reaction AlCpI2* → AlI2* + (Cp)* on Al/Rh-terminated RhAl(110); r²SCAN+rVV10//rev-vdW-DF2 (remark: the same calculation in rev-vdW-DF2 missed its lab check; the barrier may be far too high, as the path may not begin at the reactant's lowest pose; only an estimate, as no saddle converged); energy of the transition state relative to the gas-phase reactant: -3.16 eV